Calculated properties

compound  symmetry  method  volume [Å3/atom]
HfNbF6  Fm-3m, #225  PET-OMat-S (machine-learned potential)  19